formula & symmetry & method & result \\
\hline
Pt9Cr2Sb & P4/mmm & r2SCAN & Sb quadrupolar coupling magnitude 47.5 MHz; highest zero-field quadrupole resonance frequency of the Sb nuclei 14.3 MHz \\
τ-boride Co21Ta2B6 & - & r2SCAN + SOC & spin-only magnetisation 1.02 T \\
FeNi2GeO6 & P1 & r2SCAN+U & C45 -6.5 GPa; C46 -10.9 GPa; C56 -6.1 GPa \\
divanadium phosphide & Pnma & r2SCAN & mean atoms-in-molecules (AIM) basin volume for V 10.3 Å³; mean atoms-in-molecules (AIM) basin volume for P 17.1 Å³ \\
PdYBa2O6 & Fm-3m & r2SCAN & density of states at the Fermi level 0.54 per eV per atom \\
As10Te3 & R-3m & r2SCAN+rVV10 & bulk modulus B0 41 GPa \\
AgPd2AuF8 & P-1 & r2SCAN+rVV10 & hole effective mass along a* 2.9 m_0; mh* (5° from c*) 4.4 m_0; effective mass of holes at 4° to the b-axis 13 m_0 \\
ZrMnLi2S4 & P2/m & r2SCAN & Mn 3d electron count per atom (filled states) 5.3; occupied Mn 3d band center relative to the valence band maximum -2.84 eV; Zr 4d electron count per atom (filled states) 2.6; S 3p electron count per atom (filled states) 5.0; occupied S 3p band center relative to the valence band maximum -3.24 eV \\
Sc5Ni2Pd & I4/mcm & r2SCAN & cell volume per atom 18.7 Å³ per atom \\
CsSeF6 & R-3m & r2SCAN & E_hull 31 meV atom⁻¹; E_coh per atom 3.15 eV/atom; density ρ 3.71 g cm⁻³ \\
Cs4H5Se3O16As & P2_1 & r2SCAN & Cs 5p electron count per atom (filled states) 6.0; occupied Cs 5p band center relative to the valence band maximum -5.48 eV; H 1s electron count per atom (filled states) 0.4; occupied H 1s band center relative to the valence band maximum -6.97 eV; As 4s electron count per atom (filled states) 0.6; occupied As 4s band center relative to the valence band maximum -9.36 eV \\
Sc3MgCu4 & R-3m & r2SCAN & C11 161 GPa; C12 58.7 GPa; C13 52.0 GPa; C33 167 GPa; C44 41.5 GPa; C14 -8.8 GPa \\